Simulation summary

LaCe [P4/nmm] / PBE / heat of formation 0.04 eV per atom
C-terminated 3C-SiC(111) surface functionalized with ⅔ CN and ⅓ As / VASP (PBE) (remark: counted from the hydrogen-terminated face) / change in surface stress (Δf) -6.90 N/m
silicon (111) functionalized with a 2:1 mixed monolayer of hydrogen and SiH3 / PBEsol / reaction energy for surface grafting -0.0345 eV per site
Rh7B3 [P63mc] / r2SCAN / shear modulus G 68 GPa / E-modulus 188 GPa